DFT results

Formula  Symmetry  Case  Method  Remark  Result
intermetallic YPdAl5  P4/mmm, no. 123  -  LDA  -  DOS within ~0.2 eV of EF 0.319 states/eV per atom
SrLa2Cu3Ag3  P-62m  +1.6% uniaxial strain along [11-20]  TPSS  -  DOS within ~0.2 eV of EF 0.676 states/eV per atom
RuB  Immm  -  LDA  -  DOS within ~0.2 eV of EF 0.310 states/eV per atom; mean magnitude of the group velocity on the Fermi surface 6.161 10⁵ m/s
ScWB2  Amm2  -  LDA  -  DOS within ~0.2 eV of EF 0.350 states/eV per atom
PbSnO2Br2  P4mm  -  PBEsol  -  DOS within ~0.2 eV of EF 0.476 states/eV per atom
sodium silver gold selenide (Na2AgAuSe2)  P-6m2, no. 187  cell parameters taken from Na2AgAuTe2  PBEsol  -  DOS within ~0.2 eV of EF 0.053 states/eV per atom
potassium copper sulfide (KCu4S3)  P4/mmm, no. 123  under biaxial strain of +1% in the (001) plane  r2SCAN  -  DOS within ~0.2 eV of EF 0.500 states/eV per atom
titanium vanadium chromium nitride (TiV2CrN4)  R3m, no. 160  cell parameters taken from TiNb2CrN4  PBEsol  doubtful  DOS within ~0.2 eV of EF 0.633 states/eV per atom; spin polarization around the Fermi energy -16.80 %; highest spin moment of any atom 2.178 Bohr magnetons
Sr2Pd4Si3  I-4m2  -  r2SCAN  doubtful  DOS within ~0.2 eV of EF 0.642 states/eV per atom
intermetallic Au3In4Sn  P4mm, no. 99  cell parameters taken from Cu3In4Sn  optB88-vdW  doubtful  DOS within ~0.2 eV of EF 0.436 states/eV per atom
Hf2FeIn  P4/mmm  -  PBEsol  -  DOS within ~0.2 eV of EF 0.953 states/eV per atom; mean magnitude of the group velocity on the Fermi surface 2.644 10⁵ m/s; highest spin moment of any atom 0.000 Bohr magnetons
Zr6CBi  R-3, no. 148  -  HISS  -  DOS within ~0.2 eV of EF 0.295 states/eV per atom; GH 66.71 GPa; Young's modulus E in the Hill approximation 168.6 GPa; C11 209.7 GPa; C12 69.06 GPa; C13 75.56 GPa
Sc2Ti2WAl3  I-4m2  -  PBEsol  -  DOS within ~0.2 eV of EF 0.596 states/eV per atom
intermetallic ScNiZnAl  F-43m, no. 216  -  HSE06  -  DOS within ~0.2 eV of EF 0.345 states/eV per atom; mean magnitude of the group velocity on the Fermi surface 5.783 10⁵ m/s; GH 49.09 GPa; Young's modulus E in the Hill approximation 128.6 GPa; C11 153.7 GPa; C12 92.51 GPa
silver aluminum hydride (Ag2AlH5)  P4/mmm, no. 123  cell parameters taken from Na2AlH5  PBEsol  -  DOS within ~0.2 eV of EF 0.072 states/eV per atom
indium zinc nitride (In2ZnN)  Cmcm, no. 63  -3% uniaxial strain parallel to [100]  r2SCAN  -  DOS within ~0.2 eV of EF 0.201 states/eV per atom; E(ε) − E(0) 6.583 meV atom⁻¹; uniaxial stress σ (positive in tension) -4.299 GPa
trigonal BaSi2  P-3m1  +1.6% uniaxial strain along [11-20]  r2SCAN  -  DOS within ~0.2 eV of EF 0.288 states/eV per atom; mean magnitude of the group velocity on the Fermi surface 5.717 10⁵ m/s; E(ε) − E(0) 1.616 meV atom⁻¹; uniaxial stress σ (positive in tension) 1.388 GPa
intermetallic HoFe3Cu2  P6/mmm, no. 191  -  PBEsol  -  DOS within ~0.2 eV of EF 1.823 states/eV per atom; spin polarization around the Fermi energy -70.20 %; highest spin moment of any atom 3.608 Bohr magnetons
intermetallic Pd5Cu4  I4/mmm, no. 139  under biaxial strain of -1% in the (100) plane  LDA  -  DOS within ~0.2 eV of EF 0.776 states/eV per atom
Pt5Pd  P4/mmm  -  r²SCAN+rVV10  -  DOS within ~0.2 eV of EF 1.739 states/eV per atom
rutile-type copper(II) fluoride  P42/mnm, no. 136  -  HSE06  -  DOS within ~0.2 eV of EF 0.460 states/eV per atom
intermetallic Zr2Mn3In  R-3m, no. 166  5 GPa  SCAN  -  DOS within ~0.2 eV of EF 0.848 states/eV per atom
intermetallic FePd6Ni2  Fmmm, no. 69  +2.4% (001) biaxial strain, out-of-plane dimension fixed  PBEsol  -  DOS within ~0.2 eV of EF 0.952 states/eV per atom; spin polarization around the Fermi energy -57.23 %; highest spin moment of any atom 3.199 Bohr magnetons; half-trace of the in-plane stress tensor (compression negative) 9.208 GPa
calcium chromium oxide (Ca2CrO4)  I4/mmm, no. 139  sheared by +1.5% between the [110] and [001] axes  LDA  -  DOS within ~0.2 eV of EF 0.331 states/eV per atom; spin polarization around the Fermi energy 85.04 %; highest spin moment of any atom 1.584 Bohr magnetons
V5MnOs4  P4/mmm  -  AM05  -  DOS within ~0.2 eV of EF 1.181 states/eV per atom
SnTe2 (tin ditelluride)  R-3m, no. 166  -  r²SCAN+D3(BJ)  -  DOS within ~0.2 eV of EF 0.533 states/eV per atom; mean magnitude of the group velocity on the Fermi surface 5.002 10⁵ m/s; GH 11.91 GPa; Young's modulus E in the Hill approximation 31.68 GPa; C11 68.72 GPa; C12 29.01 GPa
As2Ga2S3Te3  R3m, no. 160  under biaxial strain of +0.5% in the (0001) plane  TM  doubtful: the average over energy may be far from the value at the Fermi level itself, and can even change the other way  DOS within ~0.2 eV of EF 0.131 states/eV per atom
MgPd5Sn  P4/mmm  -  LAK  -  DOS within ~0.2 eV of EF 0.401 states/eV per atom
Y2FeC  Immm  +1% biaxial strain in the (001) plane  SOGGA  -  DOS within ~0.2 eV of EF 0.814 states/eV per atom; mean magnitude of the group velocity on the Fermi surface 2.815 10⁵ m/s; spin polarization around the Fermi energy 5.32 %; highest spin moment of any atom 0.961 Bohr magnetons; E(ε) − E(0) 2.681 meV atom⁻¹; half-trace of the in-plane stress tensor (compression negative) 2.115 GPa
ScAuHg  P4/mmm  -  r2SCAN  -  DOS within ~0.2 eV of EF 0.457 states/eV per atom; GH 28.97 GPa; Young's modulus E in the Hill approximation 79.37 GPa; C11 117.8 GPa; C12 95.12 GPa; C13 86.24 GPa
Nb3V3RhGa  R3  -  MS2  -  DOS within ~0.2 eV of EF 1.079 states/eV per atom
intermetallic Nb2RuCo3  R-3m, no. 166  under biaxial strain of +3% in the (0001) plane  rMS-RPBEl  -  DOS within ~0.2 eV of EF 1.508 states/eV per atom